Simulation summary

[r2SCAN meta-GGA] interfacial N in the Cu(111)/Si3N4(0001) coincidence interface (beta polymorph of Si3N4), 1 solute per 0.50 nm², 9:1 surface unit cell match, twist angle 0°, Si3N4 strain -0.3% and -0.3% (remark: not checked against measurements; an idealized interface, with no sites tried inside the Si3N4; may not be fully relaxed; the conductor would break within itself first; the fracture surfaces are metastable; includes a transfer of charge that parted faces wouldn't have): free-surface segregation energy from an interstitial site in bulk Cu (negative if bound) (solute on the Si3N4 fracture surface) = -1.18 eV
[r2SCAN meta-GGA] C at the Σ5 (310)[001] symmetric tilt grain boundary in fcc Cu, one solute atom per 0.81 nm² (remark: not checked against measurements): free-surface segregation energy from an interstitial site in bulk Cu (negative if bound) (solute at its most stable site on either fracture surface) = -0.95 eV
[r2SCAN+rVV10] O at the coherent Cu(111)/bilayer h-BN interface, 1 solute per 0.66 nm², 1:1 surface unit cell match, twist angle 0°, BN strain 0.7% and 0.7% (remark: not checked against measurements; an idealized interface, with no sites tried inside the BN): free-surface segregation energy from an interstitial site in bulk Cu (negative if bound) (solute on the Cu fracture surface) = -1.91 eV
[r2SCAN meta-GGA] O at the Cu(111)/TiN(111) coincidence interface with Ti-terminated TiN, 1 solute per 0.66 nm², 4:3 surface unit cell match, twist angle 30°, TiN strain -2.4% and -2.4% (remark: not checked against measurements; an idealized interface, with no sites tried inside the TiN; the conductor would break within itself first): free-surface segregation energy from an interstitial site in bulk Cu (negative if bound) (solute on the Cu fracture surface) = -1.87 eV
[r2SCAN meta-GGA] C at the coincidence interface of Cu(111) with Ti(0001), one solute atom per 0.66 nm², matched at 4:3 surface cells, rotated by 30°, Ti strained by -0.6% and -0.6% (remark: not checked against measurements; an idealized interface, with no sites tried inside the Ti; a lower, rearranged form isn't counted; the conductor would break within itself first): free-surface segregation energy from an interstitial site in bulk Cu (negative if bound) (solute on the Ti fracture surface) = -3.03 eV